Computed values

compound  system  functional  WBI(Ni–F)  Wiberg bond index (WBI) between Ni and the hydroxo ligand  Wiberg bond index between nickel and the aqua ligand
aqueous [NiF(OH)(H2O)4]  octahedral, triplet  ωB97M-V/SMD//B3LYP-D4 with no outer waters  0.19  0.26  0.14